r2SCAN+rVV10 run on bilayer of α-In2Se3-type In2S3 (fourfold side down) on α-In2Se3-type In2S3 (fourfold side up) midway between AcBbA BcCaB and AcBbA CaAbC stacking, in-plane lattice strained -4% along both axes, site letters run upward, cations lowercase and anions uppercase (remark: not checked against measurements; a layer's own planes slip at some shifts, so it may keep its form only by symmetry) finished: energy relative to AcBbA BcCaB stacking = 15.07 meV per unit cell, interlayer spacing between the facing atomic planes = 3.200 Å